* HgP2 in P43212, (001) surface, 19.6 Å film: HISS (remark: doubtful: it includes the strain energy of another functional's geometry) surface energy 0.41 J m⁻²
* trigonal OSn2Ti6(0001) surface in P-3m1, No. 164, 18.9 Å thick film: PBEsol surface energy 1.98 J m⁻²